{"formula": "bare rutile TiO2(110)", "case": "N atom (in C6H18HfN3; bonded to 2 C and Hf, and to Ti of the surface) of the adsorbed product of the step Hf(NMe2)4 → Hf(NMe2)3* + NMe2*, coverage 0.87 per nm²", "xc": "PBEsol ΔSCF on r2SCAN+rVV10 geometries", "remark": "not checked against measurements; the product may have lower forms", "N 1s XPS peak shift in binding energy, with N bonded to 2 C and one Hf in vapor-phase Hf(NMe2)4 set to zero [eV]": 0.89}
{"formula": "Ir(111), with a quarter layer of O in fcc hollows (2×2)", "case": "surface O atom (bonded to H and 2 Ir; donating an H bond to Br; 0.4 Å above the adsorbate-free surface's top heavy atom) beside reacted HBr (split into Br (on Ir) and H (on O)), coverage 0.98 per nm²", "xc": "r2SCAN ΔSCF on r2SCAN+rVV10 geometries", "remark": "other products may be lower", "O 1s core-level binding energy relative to E_F (calibrated against one experimental peak) [eV]": 530.46}